Formula & Space group & System & Functional & Remark & Calculated direct band gap [eV] & experimental value \\
\hline
SiGe & P-6m2, no. 187 & shear strain of +2.4% between the [0001] and [11-20] directions & LDA & - & 0.579 & - \\
indium gallium aluminum antimonide InGaAl₂Sb₄ & Amm2, No. 38 & - & DD-RSH-CAM & - & 0.759 & - \\
Cd4SbAsBr2 & I-4 & - & r²SCAN+SOC & - & 0.901 & - \\
barium calcium telluride (Ba$_4$CaTe$_5$) & I4/mmm, no. 139 & - & HSE06 & - & 2.258 & - \\
CO$_2$ & R-3m, no. 166 & - & GW (G0W0 from r²SCAN) & - & 11.70 & - \\
Hf2SnPtS8 & C2/m & - & GLLB-SC & - & 1.553 & - \\
Li2Cd2PAs & R3m & - & PBEsol0 & - & 1.511 & - \\
barium lead selenide (BaPb$_3$Se$_4$) & Cmmm, no. 65 & - & DD-RSH-CAM+SOC & - & 0.569 & - \\
AlAsO4 & F-43m & - & HSE06 & doubtful: two programs disagree under PBEsol & 6.100 & - \\
cadmium mercury telluride (CdHg$_3$Te$_4$) & I-42m, no. 121 & 1 GPa & HSE06 & - & 0.367 & - \\
aluminum arsenide (AlAs) & P4$_2$/mnm, no. 136 & -3.6% [110] uniaxial strain, lateral dimensions fixed & HSE06 & - & 1.928 & unstrained AlAs (zincblende, F-43m): smallest direct gap 3.03 eV (300 K, excitonic gap, high impurity content, photoluminescence) \\
elpasolite Cs$_2$KScCl$_6$ & - & - & HSE06 & - & 5.724 & - \\
Sn2Pt2S7Te & Cm & +1.8% shear strain between [001] and [010] & r2SCAN & - & 0.939 & - \\
Ca₂AuN & R3m & - & LDA & - & 0.740 & - \\
RbClF$_2$ & R-3m, no. 166 & - & TASK & - & 4.692 & - \\
Mo$_2$SSe$_2$Te & R3m, no. 160 & +2.4% (0001) biaxial strain & r²SCAN+D3(BJ) & doubtful: the gap is so narrow that the bands may be crossed or inverted & 0.478 & - \\